{"compound": "silicon (Si)", "system": "complex formed by Zn on a lattice site and Al on a lattice site, charge 0, spin 1/2, about Cs symmetry, nucleus: Zn with 3 Si at 2.32 to 2.39 Å and 1 Al at 2.88 Å, part of the defect, 2.39 Å from the atom with the most spin", "method": "hybrid DFT (HSE06)", "remark": "the cell is far too small for this state; the isotropic part lacks core polarization", "principal component of A(⁶⁷Zn) with the smallest absolute value [MHz]": 0.08, "middle ⁶⁷Zn A-tensor principal value (ordered by magnitude) [MHz]": -23.1, "largest-magnitude principal value of the ⁶⁷Zn hyperfine tensor [MHz]": -27.5}
{"compound": "zinc oxide (ZnO)", "system": "substitutional Cu impurity at the Zn site, charge +1, spin 1, about C1 symmetry, nucleus: Zn with 4 O at 1.95 to 2.04 Å, 3.27 Å from the atom with the most spin", "method": "hybrid DFT (HSE06)", "remark": "the isotropic part lacks core polarization", "principal component of A(⁶⁷Zn) with the smallest absolute value [MHz]": -2.99, "middle ⁶⁷Zn A-tensor principal value (ordered by magnitude) [MHz]": -3.73, "largest-magnitude principal value of the ⁶⁷Zn hyperfine tensor [MHz]": -4.84}